Calculated properties

rhombohedral ThNF (R-3m) / DFT-r2SCAN / E_f: -3.1 eV per atom
hexagonal BaMo3Te3 (P63/m) / r2SCAN+rVV10 / E_f: -0.7 eV per atom
CdZn2S3 (Cc) / DFT-r2SCAN / E_f: -0.9 eV per atom
Al2CO (R-3m) / DFT-r2SCAN / E_f: -1.4 eV per atom
orthorhombic CaCl2·2H2O (Pbcn) / r2SCAN+rVV10 / E_f: -1.7 eV per atom [expt.: formation enthalpy -335.5 kcal/mol for CaCl2(H2O)2 (single crystal, 298 K)]
trigonal Mg2Ga2Se2S3 (P-3m1) / r2SCAN+rVV10 / E_f: -1.2 eV per atom
Sr2CoTaO6 (Fm-3m) / r2SCAN+U / E_f: -2.9 eV per atom
orthorhombic MnVF4 (Cmmm) / r2SCAN+U / E_f: -3.0 eV per atom
NaSr3SbO6 (R-3c) / DFT-r2SCAN / E_f: -2.6 eV per atom
orthorhombic Ag2MgInF7 (Imma) / DFT-r2SCAN / E_f: -2.5 eV per atom
monoclinic K2Co3V2O8(OH)2 (C2/m) / r2SCAN+U / E_f: -1.9 eV per atom
CaCl2·6H2O (P321) / r2SCAN+rVV10 / E_f: -1.3 eV per atom [expt.: formation enthalpy -1.2868 eV/atom (single crystal, 298 K)]